First-principles data

We ran HSE06+BSE on Ca4H5F3 [#215] and found that its E_B of the lowest-lying direct exciton is 1.070 eV, its photon energy of the first optically allowed exciton resonance is 3.539 eV and its BSE refractive index at 589 nm is 1.991.